Simulation summary

PBEsol on HSE06 geometries gives an interstitial Au atom in 4H-silicon carbide (4H polytype, charge 0, spin 1/2, about C1 symmetry, nucleus: C with 4 Si at 1.88 to 1.91 Å, 2.78 Å from the atom with the most spin) (remark: this charge is never the stable one) an A_iso(¹³C) of 14.7 MHz, a dipolar ¹³C hyperfine coupling constant T (A∥ = a_iso + 2T) of 2.79 MHz and a spin-up minus spin-down electron count in the atom's Voronoi cell of 0.036 electrons.
HSE06 predicts that a substitutional Ga atom in carbon in #227 (charge +1, spin 1, about C3v symmetry, nucleus: C with 4 C at 1.49 to 1.56 Å, 1.49 Å from the atom with the most spin, mean of 3 alike) (remark: probably depends on the cell's size) has an A_iso(¹³C) of -5.18 MHz, a dipolar ¹³C hyperfine coupling constant T (A∥ = a_iso + 2T) of 1.19 MHz, a spin-up minus spin-down electron count in the atom's Voronoi cell of 0.009 electrons, an integrated s spin density inside the atomic PAW sphere of -0.001 electrons and a PAW-sphere p spin population of the atom of 0.005 electrons.